First-principles data

| formula | case | functional | remark | molecular adsorption energy (negative if bound) [eV] |
|---|---|---|---|---|
| bare cubic TaN(100), distorted | tetrakis(dimethylamido)hafnium adsorbed on a full inhibitor layer of ethanol (bound by EtOH → C2H5O* + ½ H2; 7.8 per nm²), less one molecule per cell,, slab cell with a surface area of 1.54 nm² | rev-vdW-DF2//r2SCAN+rVV10 | not checked against measurements; its electronic state is in doubt; the ideal slab's distortion is peculiar to this cell | -0.58 |
| TiN(111) covered by a complete O layer continuing the N sublattice, with H on one third of the O atoms | bis(acetylacetonato)dioxomolybdenum adsorbed, slab cell with a surface area of 1.62 nm² | optB88-vdW//r2SCAN+rVV10 | not checked against measurements; includes a rearrangement of the surface | -1.80 |
| amorphous MoO3, OH coverage 4.1 nm⁻² (native MoOx model) | MoCl5 adsorbed on a full inhibitor layer of acetic acid (bound by AcOH + OH* → C2H3O2* + H2O; 4.1 per nm²), slab cell with a surface area of 1.46 nm² | HSE06-D3(BJ)//r2SCAN+rVV10 | not checked against measurements; a structure isn't fully relaxed; one patch of a glass that a learned potential made; the reference layer relaxed to a lower form | -0.94 |
| pristine Ru(0001) | H2O adsorbed on a full inhibitor layer of methanesulfonic acid (bound by MeSO3H → CH3SO3* + ½ H2; 5.7 per nm²), slab cell with a surface area of 1.57 nm² | r2SCAN+rVV10 | this method missed its lab check on layers' densities and losses; the reference surface relaxed to a lower form | -0.53 |